Computed values

With MACE-MPA-0 (machine-learned potential), we obtain for tetragonal Pt1 Rh2 Ru1 (I4/mmm) (remark: without LO-TO splitting) a highest-frequency Γ mode without LO–TO splitting of 176 cm-1. Calculations on monoclinic C3 Ge2 Si4 Sn3 (Cm) with r2SCAN yield a largest normal-mode wavenumber at the simulation cell's Brillouin-zone center of 709.0 cm-1 and an energy of mixing ΔE_mix (reference states: SnGe2C and SnSi2C, both in space group R3m) of 38.18 meV/atom. Calculations on cubic Mo6 Pt1 Rh1 (Pm-3) with PET-OMAD-S (machine-learned potential) yield a polycrystalline longitudinal sound velocity of 5.670 km s⁻¹, a S-wave velocity of the polycrystalline material of 2.759 km s⁻¹ and a Debye temperature ΘD from the average sound velocity of 373.6 K. Calculations on TiTaC (P21/m) with vdW-DF2 yield a volume per atom of 14.2 A^3/atom.